Simulation summary

cubic GaAs, point defect Ta(i), with the pure elements as reservoirs; rev-vdW-DF2 with HSE06 band edges (remark: a lower state may be missing; not checked against measurements); energy of defect formation with the Fermi level at the gap centre: 4.06 eV; most stable charge state with the Fermi level at midgap: 2 e
Bi/1H-WS2 free-standing monolayer with a four-S vacancy cluster made of two adjacent empty columns (one Bi atom); RPBE on r2SCAN+rVV10 geometries (remark: the same calculation in r2SCAN+rVV10 missed its lab check; a lower state that displaces an atom of the sheet isn't counted); binding energy at the most stable site, relative to the free atom (positive = bound): 1.93 eV; energy at the most stable site relative to an adatom on the pristine sheet: -2.00 eV
O vacancy that has trapped two H in amorphous In–Ga–Zn oxide of composition In:Ga:Zn = 2:1:1; HSE06 (relaxed in HSE06) (remark: a learned potential made the glass; not checked against measurements); standard deviation of the easiest single hop's barrier height over sites, for H hopping from metal to metal in charge state 0: 0.23 eV; standard deviation σ among sites of the smallest one-hop energy barrier for converting two metal-bonded hydrogen atoms into one metal-bonded hydrogen atom and a hydroxyl at charge 0: 0.47 eV
Si0.5Ge0.5(100)-(2×1):H (1 H per dimer atom), reaction Si-H* + BuSH → Si-SBu* + H2 (BuSH = butanethiol), 1.22 nm² cell; HSE06-D3(BJ)//r2SCAN+rVV10 (remark: not checked against measurements; one random arrangement of the alloy); reaction energy before product desorption, relative to the separated reactants: -0.94 eV; reaction energy to the fully separated products, referenced to the separated reactants: -0.87 eV; E_des of the gaseous product: 0.07 eV
SiH3N(CH3)2* on Si-terminated HfSi(210) (cell axes b < c < a); RPBE//rev-vdW-DF2 (remark: the same calculation in rev-vdW-DF2 missed its lab check); adsorption energy, with more negative values meaning stronger binding: -0.61 eV; formation energy (gas-phase reference states: CH4, NH3, SiH4, H2): 1.52 eV
single Al atom on freestanding 1T-SnS2 monolayer with one S vacancy in the top S layer; rev-vdW-DF2 on r2SCAN+rVV10 geometries (remark: not checked against measurements; may not be converged; a trap on the path costs more to leave; from below, a trap on the path costs more to leave; the highest hop lies on one face, not in the crossing); penetration barrier from above, relative to the landing site: 0.62 eV; activation energy for passing through the sheet from below, starting from the landing site: 2.45 eV
tetragonal Hf0.5Zr0.5O2 (P42/nmc) whose cation sites are 3.12% Al and 3.12% Y and whose O sites are 1.56% vacant for charge compensation, stress-free, one quasi-random Hf15Zr15AlYO63 cell; r2SCAN+rVV10; ECN of Al: 4.0; average bond length of Al: 1.811 Å; ECN of Hf: 6.4; average bond length of Hf: 2.127 Å; ECN of Zr: 6.6; average bond length of Zr: 2.145 Å
H + Pb system (two neutral atoms in free space), lowest electronic state found, relative to the separate atoms; scalar-relativistic r2SCAN (remark: not checked against measurements; lacks spin-orbit coupling, which matters here); interaction energy at a separation of 0.45 Å: 199.4 eV; interaction energy at a separation of 0.5 Å: 146.9 eV; interaction energy at a separation of 0.6 Å: 83.49 eV; interaction energy at a separation of 0.7 Å: 49.76 eV; interaction energy at a separation of 0.8 Å: 30.53 eV; interaction energy at a separation of 0.9 Å: 18.83 eV